DFT (r2SCAN) predicts that orthorhombic ZnBeS₂ (space group Pna2₁) has a volume of 17 Å³/atom.
r²SCAN+rVV10 predicts that rhombohedral Ga₃Al₁₁O₁₈ (space group R32) (non-spin-polarized) has a calculated band gap of 2.1 eV.